DFT results

## tetragonal NbTaSi2Sb2 (P4mm)
DFT-r2SCAN results
density of states at the Fermi energy including spin-orbit interaction: 0.16 per eV per atom

## triclinic C16H20FeLiN (P-1), 57Fe Mössbauer spectrum
r2SCAN+rVV10 results
δ(Fe) relative to α-Fe: 0.39 mm/s
quadrupolar splitting for Fe: 1.86 mm/s
Vzz(Fe): 11.1 ×10²¹ V/m²
Fe quadrupolar asymmetry parameter ηQ: 0.25

## CaLaAu (P-62m)
DFT-r2SCAN results
DOS at EF: 1.04 per eV per atom

## tetragonal CuPd9Ta2 (P4/mmm)
DFT-r2SCAN results
remark: metallic, and in good metals electrons carry most of the heat
B/G ratio: 2.31
longitudinal speed of sound: 4.99 km/s
transverse elastic wave velocity vt: 2.61 km/s
average elastic wave velocity vm: 2.92 km/s
Debye temperature (ΘD): 353 K
κ_min: 0.94 W/m·K

## monoclinic Cr4Nb2Si3C3 (C2/c)
DFT-r2SCAN results
ħω_p: 2.21 eV
rms band velocity at the Fermi level: 1.96 ×10⁵ m/s
ρ0λ product: 21.4 ×10⁻¹⁶ Ω m²
plasma frequency along the direction where it is lowest: 2.04 eV
maximum plasma energy ħω_p: 2.46 eV
product of bulk resistivity and mean free path (ρ0λ) along the optimal axis: 17.8 ×10⁻¹⁶ Ω m²

## monoclinic Pd3MgK2F12 (C2/m)
DFT-r2SCAN results
atomic volume: 17 Å³/atom

## C13H6F5N (P-1)
r2SCAN+rVV10 results
distance to the convex hull: 375 meV per atom
cohesive energy Ec: 5.29 eV atom⁻¹
density ρ: 1.79 g/cm^3

## VW7 (P4/mmm)
DFT-r2SCAN results
hyperbolic spectral bandwidth Δ(ħω): 0.00 eV
mean imaginary dielectric constant ε₂ due to interband transitions at wavelengths of 800 to 2500 nm: 27